crystal & space group & case & functional & DOS within ~0.4 eV of E$_{F}$ [states/eV per atom] \\
\hline
Ta7Mo & R-3m & neutral Ta-on-Mo antisite, 32-atom cell & GAM & 1.148 \\
Sn$_{5}$Ge$_{7}$ & P3 & tin-site indium (next to 1 Ge and 3 Sn), 1 in 15 & DFT-PBEsol & 0.148 \\